Computed values

WC gives CoRu [Pm-3m, No. 221] (constrained to the CoFe lattice) a net magnetic moment μ of 0.7 μB/atom.
r2SCAN meta-GGA predicts that Sr2RuPbO6 [I4/m, No. 87] has a net magnetic moment μ of 0.2 μB/atom.